crystal; space group; case; functional; remark; result
ordered TlIn0.5Ga0.5Se2; I-42m; -; r2SCAN; -; computed band gap 1.04 eV
InSbSe2Te; R3m; -; HSE06@PBE; doubtful: the step to a band edge, which was taken from another method's bands, may not hold here; computed smallest direct gap 0.442 eV
BeCd3S2Se2; P3m1; (11-20) plane strained biaxially by +1%, remaining dimensions unchanged; GLLB-SC; -; hole mass (harmonic mean over directions) 0.482 m_e
GdFe6Tl6; Immm; -; PBE+U; -; formation energy 0.28 eV per atom